Calculated properties

[PET-OMAD-S (machine-learned potential)] LaAuAl3Ga3 (P4mm): energy of formation = -0.37 eV/atom